DFT results

HSE06 predicts that SrTiGeO<sub>5</sub> in P2<sub>1</sub>/c has a formation energy of -2.72 eV/atom.

r²SCAN predicts that La<sub>2</sub>SeF<sub>4</sub> in R-3m has a formation energy of -4.03 eV/atom.

r²SCAN gives LaIr<sub>6</sub>Si<sub>4</sub> in P-6m2 a formation energy of -0.89 eV/atom.

r2SCAN+rVV10 gives MgBeSi2P4 in I-42m a formation energy of -0.41 eV/atom.

r2SCAN+rVV10 gives TiMoRe<sub>2</sub> in Fm-3m a formation energy of -0.34 eV/atom.

r²SCAN predicts that Rb<sub>4</sub>OsO<sub>4</sub> in C2/m has a formation energy of -1.41 eV/atom.

r²SCAN gives tribarium silicate in I4/mcm a formation energy of -3.16 eV/atom.

r2SCAN+U gives MgNiO<sub>2</sub> in I4<sub>1</sub>/amd a formation energy of -2.15 eV/atom.

r²SCAN gives In12RuV3O28 in Cm a formation energy of -1.90 eV/atom.

HSE06 predicts that NdSiS3 in P21/c has a formation energy of -1.51 eV/atom.

r²SCAN predicts that Ca3Ga3SbSi2O14 in P321 has a formation energy of -2.69 eV/atom.

r²SCAN gives Sc<sub>8</sub>C<sub>2</sub>N<sub>3</sub> in C2/m a formation energy of -1.26 eV/atom.

r2SCAN+rVV10 gives NbSiTe<sub>6</sub> in C2/m a formation energy of -0.21 eV/atom.

r²SCAN gives NdIr<sub>2</sub>Zn<sub>9</sub> in I4<sub>1</sub>/amd a formation energy of -0.34 eV/atom.

r2SCAN+rVV10 gives Al<sub>2</sub>TeSe<sub>4</sub> in I4/m a formation energy of -0.72 eV/atom.

r²SCAN gives Mg<sub>2</sub>TeO<sub>5</sub> in C2/c a formation energy of -2.12 eV/atom.

HSE06+D3 gives SrZnOTe in P6<sub>3</sub>mc a formation energy of -1.79 eV/atom.

r²SCAN gives Fe<sub>7</sub>Pt<sub>6</sub> in R-3m a formation energy of -0.19 eV/atom.

r²SCAN gives ErIrSn in P-62m a formation energy of -0.93 eV/atom.

r2SCAN+rVV10 gives Ti<sub>2</sub>GeO<sub>6</sub> in Ibam a formation energy of -2.72 eV/atom.

r2SCANh gives Mg7ZnGe8As12P4 in P1 a formation energy of -0.36 eV/atom.

r²SCAN predicts that HfPtGa in P-62c has a formation energy of -1.04 eV/atom.

r²SCAN gives Pd2Al5 in P63/mmc a formation energy of -0.51 eV/atom.

HSE06 gives SrTa<sub>2</sub>O<sub>4</sub> in Pbcm a formation energy of -2.72 eV/atom.